First-principles data

formula	theory	remark	result
CdTe(001) with a MoNi$_{4}$ overlayer	r²SCAN with HSE06 band edges	this method failed its lab check	n-SBH 0.42 eV; p-SBH 0.82 eV
cubic Pt(111) on SiO$_{2}$(101) (P4$_{1}$2$_{1}$2)	r²SCAN+rVV10	-	closest atomic contact across the interface 2.18 Å; interface dipole (ID) -2.03 eV